First-principles data

| crystal | space group | theory | mean LO phonon frequency ω_LO [meV] |
|---|---|---|---|
| ScAsS3 | No. 62 | r2SCAN+rVV10 and r2SCAN | 31 |
| BiS2 | No. 4 | r2SCAN+rVV10 and r2SCAN | 25 |
| Pd4TiZr2Sb4 | No. 121 | DFT-r2SCAN | 27 |
| ordered CuGa0.5Al0.5S2 | No. 82 | DFT-r2SCAN | 46 |
| Zr2La2O5S2 | No. 139 | DFT-r2SCAN | 64 |
| In2Ti2O7 | C2/m | DFT-r2SCAN | 75 |
| AuBaSeF | No. 67 | DFT-r2SCAN | 24 |
| InSiSe3 | P-31m | r2SCAN+rVV10 and r2SCAN | 23 |